Calculated properties

compound & symmetry & theory & electron effective mass m* [m_0] \\
\hline
AuSnAs & R3m & PBEsol+D3 & 0.18 \\